Computed values

Compound  Symmetry  Case  Method  Remark  Conduction-band effective mass [m_e]  observed
Y2TaNbO8  C2, No. 5  -  DFT (PBE)  -  3.26  -
Ca2PbSnF8  P4mm  -  PBE+D3(BJ)  -  0.66  -
Sn2ZrTiO6  P4/mmm, No. 123  -  DFT (PBEsol)  doubtful  0.73  -
VCoSi  F-43m, No. 216  -  DFT (r2SCAN)  -  0.39  -
TlCdI3  Cmcm  -  DFT (PBE)  doubtful  1.11  -
ordered InSe0.75S0.25  R3m, No. 160  biaxially strained by -0.8% in the (0001) plane  PBE+D3(BJ)  -  0.07  -
InGaAlP3  P3m1  -1% biaxial strain in the (0001) plane  DFT (PBE)  doubtful  0.14  -
Zn3S2Se  P3m1, No. 156  (0001) in-plane biaxial strain of +4.5%, no out-of-plane cell relaxation  GLLB-SC  -  0.16  -
Pb6CdZnSe8  P2/m, No. 10  -  GLLB-SC  -  0.17  -
Pb2SnTiO6  Fm-3m, No. 225  -  PBEsol+U  -  0.28  -
Na3V6N11  P4bm, No. 100  -  DFT (r2SCAN)  -  1.57  -
Cs2SrV4O12  P4/mmm, No. 123  -  TPSS  -  2.47  -
TiSnO4  Pnc2, No. 30  -  DFT (PBE)  -  1.11  -
Tl2ZnZrS4  C2/m, No. 12  biaxially strained by +2% in the (001) plane  DFT (PBE)  -  0.59  -
ordered WS0.5Se1.5  Pmn21, No. 31  biaxially strained by -2.25% in the (001) plane  GFN1-xTB (tight binding)  doubtful  0.47  -
WSe3 (tungsten triselenide)  P4/ncc, No. 130  -  DFT (r2SCAN)  -  0.72  -
La3Ti2N3O4  I-4m2, No. 119  -1.5% uniaxial deformation along [001], cell otherwise fixed  DFT (PBE)  -  0.42  -
MoWSSe3  P3m1, No. 156  -  GLLB-SC  -  0.73  -
CsLiZnF4  P4/mmm, No. 123  under 6 GPa pressure  DFT (PBEsol)  -  0.53  -
ferroelectric sodium nitrite  -  -  DFT (r2SCAN)  -  2.78  -
LaBiAl2O6  I-42m  -  DFT (PBEsol)  -  0.29  -
KCl  Fm-3m  at 3 GPa  rev-vdW-DF2  -  0.42  KCl (Fm-3m) at ambient pressure: electron mass = 0.922 m_e (polaron mass, low temperature, cyclotron resonance)
ordered Ta0.25Nb0.75N  C2, No. 5  +0.75% shear, axes [100] and [001]  DFT (PBEsol)  doubtful: the k-points may have missed a band edge, or a crossing of bands  0.48  -
ordered HfS0.25Se1.75  Cm, No. 8  biaxially strained by +1.2% in the (100) plane  PBE+D3(BJ)  doubtful  0.48  -